DFT results

## ZnSnO3 [Cm]
PBE results
lattice constant a: 13.32 angstrom
unit-cell edge length b: 3.271 angstrom
lattice constant c: 6.218 angstrom
ρ_calc: 5.842 g/cc
average nearest-neighbor distance: 1.992 angstrom
angle β between the conventional lattice vectors a and c: 103.1 °

## AlN [F-43m], -1% uniaxial strain parallel to [001]
PBE results
ρ_calc: 3.203 g/cc
average nearest-neighbor distance: 1.904 angstrom
shortest Al–neighbor distance in the first coordination shell: 1.904 angstrom
longest center-to-vertex distance in the Al coordination polyhedron: 1.904 angstrom
average transverse strain: 0.352 %
expt.: unstrained AlN (hexagonal, P63mc): density = 3.28 g/cm³

## ThCr2Si2-type BaRh2As2 [I4/mmm]
LDA results
electronic DOS in a window of about ±0.2 eV centered on the Fermi energy: 0.690 states/eV per atom

## CoRuNi2Ge4 [Pm], +2.4% uniaxial strain parallel to [010]
PBEsol results
longest center-to-vertex distance in the Co coordination polyhedron: 2.545 angstrom
average transverse strain: -0.846 %

## Ta3Nb5C8 [P3m1]
PET-OMat-S (machine-learned potential) results
bulk modulus: 270 GPa

## MgZnO2 [Pmma], +1% biaxial strain in the (100) plane
GLLB-SC results
calculated band-gap energy: 3.44 eV
expt.: Mg0.5Zn0.5O (alloy): band gap = 4.5 eV (film)

## ZnSiSe3 [Cm]
HSE06@PBE results
calculated band-gap energy: 1.18 eV

## CrAl3O6 [R3], at 1.5 GPa
HSE06 results
largest single-site spin moment (m_max): 2.870 μ_B